First-principles data

We ran DFT-r2SCAN on MgRhTi (P4/nmm) and found that its net magnetic moment is 0.00 μB per atom.